Q: What does RPBE//rev-vdW-DF2 give for atomic H adsorbed on Al-terminated γ-TiAl(110) precovered with 10.2 CH3 per nm² (surface cell area 1.37 nm²) (remark: the same calculation in rev-vdW-DF2 missed its lab check on clean surfaces; the surface itself rearranges; the layer rearranges into a lower form than its reference; may include a further rebuilding of the surface)?
A: The E<sub>form</sub> (ref. H<sub>2</sub>(g)) is -0.57 eV and the E<sub>ads</sub> − E<sub>ads</sub>(clean surface), positive if weaker is -0.16 eV.

Q: What does DD-RSH-CAM give for Nb replacing Mg in Cd1 Mg3 Te4 in P-43m, No. 215 (chemically ordered alloy)?
A: The PL FWHM (300 K, hole capture, initial charge 0) is 0.31 eV.

Task: estimate the RPBE ΔSCF on r²SCAN+rVV10 geometries result for a C atom (bonded to 3 H and C; one of 4 alike) of intact adsorbed SiH2(NEt2)2 on bare Ir(111) surface (θ = 0.63 nm⁻²) (remark: not checked against measurements; at best metastable, as a reacted form is lower).
Answer: core-level C 1s binding-energy shift (relative to C bonded to 3 H and C in gaseous SiH2(NEt2)2, after adding the adsorbate-free surface's work function) -0.61 eV

Q: What does r²SCAN+rVV10 on r²SCAN geometries give for the recoil ejection of Cl from the surface of germanium (100) (clean p(2×2) asymmetric-dimer starting surface, HCl uptake 1.6 nm⁻²) (outward normal impulse on an outermost chlorine atom bound to 1 surface germanium atom, 1.28 nm² simulation cell at 0 K) (remark: the same calculation in r2SCAN missed its lab check on differences between elements' cohesive energies)?
A: The unrelaxed binding energy of Cl (cost of removal as a neutral atom, all atoms fixed) is 3.72 eV.

Task: estimate the r²SCAN result for Y at the Σ9 (221)[1-10] symmetric tilt grain boundary in fcc Cu (substituting for Cu 2.2 Å from the boundary plane, one solute atom per 0.77 nm²) (remark: this method missed its lab check).
Answer: impurity segregation energy with respect to the substitutional position in bulk Cu (negative = attractive) -0.49 eV

Task: estimate the PBEsol ΔSCF on r²SCAN+rVV10 geometries result for a surface Co atom (bonded to 9 Co, and to C and O of the adsorbate; level with the adsorbate-free surface's top heavy atom) beside intact adsorbed CF3COOH on bare Co(0001) (coverage 1.19 per nm²) (remark: its lab check passed, but had no case like this; about the mean of a spin-split line).
Answer: ΔE<sub>B</sub>(Co 2p3/2) relative to the substrate line -0.01 eV

Task: estimate the r²SCAN with semicore states result for an O atom (bonded to 3 In at 2.09 to 2.16 Å) (the higher in coupling of 2 such) in amorphous In2O3 (defect-free, quenched sample 7) (remark: such values missed their lab check; a learned potential made the glass).
Answer: ¹⁷O quadrupolar coupling constant C_Q 6.58 MHz

Task: estimate the r²SCAN on HSE06 geometries result for W replacing Hf adjacent to the O self-interstitial in monoclinic hafnium oxide in P2<sub>1</sub>/c, No. 14 (charge -1, spin 1/2, about C1 symmetry, nucleus: O with 1 W at 2.01 Å, 2 Hf at 2.14 to 2.22 Å and 1 O at 2.26 Å, part of the defect, 2.01 Å from the atom with the most spin).
Answer: quadrupolar coupling constant χ of oxygen-17 -3.50 MHz and Voronoi spin population of the atom 0.036 electrons

Task: estimate the GGA-PBEsol result for O diffusion along the coincidence-site-lattice interface between Mo(110) and N-terminated TiN(111) (near-coincidence 14:13 cell, rotated through 0.8°, TiN layer under 0.2% and -2.7% in-plane strain) (remark: the same calculation in r2SCAN missed its lab check; an idealized interface).
Answer: energy barrier for interstitial oxygen migration parallel to [-111] 1.70 eV and energy barrier for interstitial oxygen migration parallel to [1-12] 1.70 eV

Task: estimate the RPBE//rev-vdW-DF2 result for the reaction Al(CH3)2Cl2* → Al(CH3)2Cl* + Cl* on Al/Cu-terminated η2-CuAl(001) (axes b < c < a) (remark: no saddle, as the path falls straight to the products).
Answer: ΔE<sub>max</sub> of the proposed path vs. adsorbed reactant 0.14 eV

Task: estimate the r²SCAN+rVV10 result for an adsorbed W3 cluster on an α-cristobalite SiO<sub>2</sub>(101) slab with areal densities of 2.4 nm⁻² for OSi(CH3)3 and 2.4 nm⁻² for OH (most stable configuration found, no reaction with the surface) (remark: this method missed its lab check; may include a change of the surface itself; an atom lies within the surface; rests on an intact structure that is metastable against reacting with the surface).
Answer: binding energy per atom relative to isolated adatoms (positive = bound) 2.81 eV, ΔE for detaching one adatom to infinite separation on the surface 4.35 eV, energy per metal atom referenced to the bulk phase of the metal 5.01 eV and average binding energy per atom of the supported cluster, free-atom reference (positive = bound) 3.34 eV

Q: What does GGA-PBEsol give for Ga at the Σ9 (221)[1-10] symmetric tilt grain boundary in bcc Mo (one solute atom per 0.89 nm²) (remark: only its sign in r2SCAN was checked against measurements)?
A: The change in Griffith work of interfacial separation per solute atom (Rice-Wang, negative if embrittling), solute at the energetically preferred site on either fracture surface is -0.84 eV.

Q: What does r²SCAN-D4/SMD//B3LYP-D4 give for Ge–Ge bond scission in the Ge model cluster Ge(OH)<sub>2</sub>F–GeH<sub>3</sub> by F⁻(aq) (microsolvated by 3 extra waters, 1 mol/L etchant, associative route) (remark: this method missed its lab check; the change with temperature is unreliable; B3LYP-D4 and ωB97M-V disagree, so the saddle may be misplaced; a lower path may exist; ωB97M-V's barriers for Ge and SiGe are far above those from measured etch rates)?
A: The log10 of the pseudo-first-order Eyring rate constant per bond in s⁻¹ at 80 °C and 1 mol/L etchant is -8.0.

Task: estimate the LAK on r²SCAN geometries result for an In atom (bonded to 6 O at 2.12 to 2.42 Å) in amorphous indium gallium zinc oxide with an atomic ratio of In:Ga:Zn = 5:1:3 (melt-quench model no. 6, without defects) (remark: such values missed their lab check, which had only other elements; a learned potential made the glass).
Answer: quadrupole coupling constant C_Q of ¹¹⁵In -158 MHz

Q: What does r²SCAN give for a Zn atom (bonded to 4 O and 1 H; to 4 O without the defect; 1.82 Å from the defect) at interstitial H (charge -1; as H on metal; nearest metals Zn at 1.6 Å, Zn at 1.8 Å, Ga at 2.9 Å, Zn at 3.2 Å and Zn at 3.3 Å) in amorphous Ga-Zn-O with Ga:Zn = 1:1 (remark: such values missed their lab check; a learned potential made the glass; usually not the lowest form at this charge)?
A: The ⁶⁷Zn NQCC (C_Q) is 7.8 MHz and the electric-field-gradient (EFG) asymmetry η is 0.63.

Task: estimate the r²SCAN on r²SCAN+rVV10 geometries result for an isolated slab with 6 metal-atom layers built from bulk P21/c Hf<sub>0.5</sub>Zr<sub>0.5</sub>O<sub>2</sub> in the (-111) orientation (Hf and Zr in alternate planes, with 2 H2O taken up on each face, doped with 1 Ti for Hf per 44 Å² cell, dopants in the outermost cation layer at the face with the higher vacuum level before doping) (remark: not checked against measurements).
Answer: solution energy with chemical potentials set by rutile TiO<sub>2</sub> and m-HfO<sub>2</sub> 0.179 eV per Ti

Task: estimate the rev-vdW-DF2//r²SCAN+rVV10 result for the reaction GeH3SiH3(g) → GeH2SiH3* + H* (dissociative adsorption) at neighbouring atoms of two dimers in one row (bare Si and bare Si) on otherwise hydrogen-covered silicon (001)-(2×1) surface (2.36 nm² surface cell) (remark: not checked against measurements).
Answer: pre-reaction adsorption energy, negative when bound -0.63 eV and reaction energy from separated reactants to product -2.74 eV

Q: What does r²SCAN ΔSCF on r²SCAN+rVV10 geometries give for a C atom (bonded to O and 2 C, and to Ti of the surface) of intact adsorbed hexafluoroacetylacetone (enol) on TiN(111) with a complete NH monolayer at the would-be N positions (θ = 1.08 nm⁻²) (remark: not checked against measurements; an idealized termination; a bond of the surface opens)?
A: The core-level C 1s binding-energy shift (relative to C bonded to O and 2 C in gaseous Hhfac, 1.31, 1.36 and 1.52 Å from its heavy neighbours, after adding the adsorbate-free surface's work function) is -6.23 eV, the initial-state part of the C 1s shift (relative to C bonded to O and 2 C in gaseous Hhfac, 1.31, 1.36 and 1.52 Å from its heavy neighbours, after adding the adsorbate-free surface's work function) is -4.14 eV and the final-state (screening) part of the C 1s shift (relative to C bonded to O and 2 C in gaseous Hhfac, 1.31, 1.36 and 1.52 Å from its heavy neighbours, after adding the adsorbate-free surface's work function) is -2.09 eV.

Q: What does r²SCAN give for an In atom (with a share of the trapped electrons; neighbours O at 2.19, 2.20, 2.21, 2.26 and 2.28 Å; nearest metal Zn at 2.82 Å; 6.67 Å from the defect) at interstitial H (charge -1; as a hydroxyl; nearest metals Zn at 2.7 Å, In at 2.7 Å, Zn at 2.8 Å, Zn at 3.1 Å and Zn at 3.1 Å) in amorphous In-Zn oxide (In:Zn = 1:2) (remark: a learned potential made the glass; it may ionize in a larger cell; metals trap two of the electrons, and in HSE06 such forms are almost never as stable as charge +1; includes a lasting rearrangement of the glass)?
A: The defect-induced increase in the s-electron population of the atom's sphere is 0.10.

Task: estimate the PBEsol on HSE06 geometries result for a Si dangling bond (backed by three N) with Sb in place of the Si (charge -2; 6.5 Å into the amorphous Si3N4 from the interface; nearest its centre are Sb at 0.0 Å, N at 2.1 Å and N at 2.2 Å) in a stack of SiO2 on Si3N4 (remark: atoms' shifts narrowly missed their lab check; one small model of the interface; the defect has rebonded away from its first site).
Answer: initial-state N 1s XPS shift produced by the defect at a single atomic site 2.1 Å from its center -1.14 eV, initial-state N 1s XPS shift produced by the defect at a single atomic site 2.2 Å from its center -1.26 eV, initial-state N 1s XPS shift produced by the defect at a single atomic site 2.4 Å from its center -2.08 eV, initial-state Si 2p XPS shift produced by the defect at a single atomic site 2.6 Å from its center -1.79 eV, initial-state N 1s XPS shift produced by the defect at a single atomic site 2.7 Å from its center -0.57 eV and defect-induced initial-state Si 2p binding-energy shift for one atom 3.1 Å from the defect center (lower-valued of 2 site types at that distance) -1.23 eV

Task: estimate the r²SCAN+rVV10 result for a free-standing (111) film of 8 cation layers cut from non-polar orthorhombic (Pbcn) Hf0.5Zr0.5O2 (indexed on a 4.9 × 5.7 × 5.2 Å cell, Hf and Zr in alternate planes, bare) (remark: not checked against measurements).
Answer: relative energy of the parent bulk polymorph, referenced to bulk monoclinic P21/c 131.9 meV per cation

Task: estimate the r²SCAN result for Pd on Zr's site in monoclinic ZrO2 in P21/c (net spin 1 μB at charge -1 and 0 μB at charge -2, in a metastable form at charge -1) (remark: such values missed their lab check).
Answer: free-to-bound emission linewidth at 0 K (electron capture in charge state -1) 0.51 eV

Q: What does r²SCAN+rVV10 give for the Mo/o-Hf<sub>0.5</sub>Zr<sub>0.5</sub>O<sub>2</sub>/Mo stack in short circuit ((001)-oriented Pca2_1 film, (110)-oriented metal) (8 cation planes thick, ordered alloy, bcc Mo strained to fit the film, abrupt single-domain model, polarization counted from cubic fluorite, polarized from bottom to top, with one added O atom in the bottom electrode, one per 79 Å², neutral cell, planes counted from the interface that the polarization points away from) (remark: not checked against measurements)?
A: The local density of states at the Fermi energy in cation plane 7 is 0.0080 per eV per cation and the local density of states at the Fermi energy in cation plane 8 is 0.15 per eV per cation.

Q: What does r²SCAN give for an In atom (with a share of the trapped electrons; neighbours O at 2.15, 2.16, 2.19, 2.39 and 2.43 Å; nearest metal In at 2.84 Å; 3.07 Å from the defect) at interstitial H (charge -1; as a hydroxyl; nearest metals Zn at 2.7 Å, In at 2.7 Å, In at 3.1 Å, Zn at 3.2 Å and Ga at 3.3 Å) in amorphous indium gallium zinc oxide with an atomic ratio of In:Ga:Zn = 1:4:1 (remark: such values missed their lab check, which had only other elements; a learned potential made the glass; metals trap two of the electrons, and in HSE06 such forms are almost never as stable as charge +1)?
A: The quadrupole coupling constant C_Q of ¹¹⁵In is 202 MHz and the electric-field-gradient (EFG) asymmetry η is 0.80.

Q: What does r²SCAN give for a C vacancy with added H near the interface of SiO2 on the polar faces of 4H-SiC (3.8 Å into the 4H-SiC from interface 1, the Si face, (0001), of 4H-SiC against SiO2) (remark: one site in one model; this method missed its lab check)?
A: The Si–H interatomic distance, q = +1 is 1.454 angstrom, the harmonic Si-H stretch wavenumber, charge state +1 is 2321 1/cm, the anharmonic ν̃(Si–H) stretch, charge state +1 is 2230 1/cm, the Si-D stretch frequency in the harmonic approximation, charge state +1 is 1670 1/cm and the anharmonic ν(Si-D), q = +1 is 1623 1/cm.

Task: estimate the PBE0-D3(BJ) on r²SCAN+rVV10 geometries result for one He atom in amorphous phase of As<sub>2</sub>Se<sub>3</sub> (at the limiting aperture of a single model cell, centered 1.68 Å from the closest atom of the undeformed glass, with a nearest contact of 2.70 Å from diffusant He to network As) (remark: not checked against measurements; a learned potential made the glass; a lower path may be missing).
Answer: bottleneck energy of the easiest permeation path through the glass, relative to the permeant in vacuum 0.56 eV and migration energy E<sub>m</sub> (deepest site to the peak of the lowest-barrier path across the glass) 0.56 eV

Q: What does ωB97M-V/SMD//B3LYP-D4 give for Si–N bond cleavage by aqueous OH⁻ in the silicon nitride cluster model Si(NH<sub>2</sub>)<sub>2</sub>F-NHSiH<sub>3</sub> (6 additional explicit waters, etchant concentration 1 mol/L, associative mechanism, alternative to the lowest-energy path located) (remark: this method missed its lab check; ωB97M-V's Si-N barriers are far below those from measured etch rates)?
A: The Gibbs free energy of activation ΔG‡ at 25 °C for the greatest climb from the reactants or any previously reached minimum is 45.3 kJ mol⁻¹.

Q: What does rev-vdW-DF2 give for Co(acac)3 adsorbed on Si-terminated CoSi2(111) precovered with 6.1 Co per nm² (1.49 nm² cell, acac: acetylacetonate)?
A: The minimum bond length from adsorbed-species carbon to surface cobalt is 2.01 angstrom, the minimum bond length from adsorbed-species oxygen to surface silicon is 1.84 angstrom, the minimum bond length from adsorbed-species oxygen to surface cobalt is 2.00 angstrom, the longest C–C bond in the adsorbed species is 1.52 angstrom, the longest Co-O bond length in the adsorbate is 1.95 angstrom and the longest C-O bond length in the adsorbate is 1.44 angstrom.

Task: estimate the r²SCAN+rVV10 result for Ba-doped monoclinic HfO<sub>2</sub> (P21/c) with Ba on 6.25% of cation sites and charge-compensating vacancies on 3.12% of O sites (Hf<sub>30</sub>Ba<sub>2</sub>O<sub>62</sub> SQS supercell, one configuration, matched to the polar phase's (111) plane at -2% biaxial strain, own lowest-energy orientation) (remark: the monoclinic phase is strongly distorted).
Answer: mean Born charge of barium 2.85 e, mean Born charge of hafnium 5.11 e and mean Born charge of oxygen -2.56 e

Q: What does RPBE//rev-vdW-DF2 give for Si<sub>3</sub>H<sub>8</sub> on Ru/Si-terminated RuSi(110) (CsCl type) with 7.2 Cl/nm² precoverage (surface cell area 0.97 nm²) (remark: the same calculation in rev-vdW-DF2 missed its lab check on clean surfaces; the surface itself rearranges; the layer rearranges into a higher form than its reference, and a lower one may exist; it may split as it lands; an adsorbate has partly split; the clean surface was searched harder than the layer)?
A: The E<sub>ads</sub> − E<sub>ads</sub>(clean surface), positive if weaker is 1.95 eV.

Q: What does r²SCAN-D4//ωB97X-D3(BJ) give for the gas-phase dissociative electron attachment e⁻ + Hf(OMe)4(OMe2) → Hf(OMe)3(OMe2) + OCH3⁻ (remark: not checked against measurements)?
A: The reaction threshold energy from thermochemistry at 0 K is 3.51 eV.

Task: estimate the G0W0@ωB97X-D3(BJ)//ωB97X-D3(BJ) result for gaseous SiMe(OMe) (name: methoxo(methyl)silicon).
Answer: IE of occupied level 7, numbered from the top with degenerate levels merged 15.9 eV and IE of occupied level 8, numbered from the top with degenerate levels merged 17.3 eV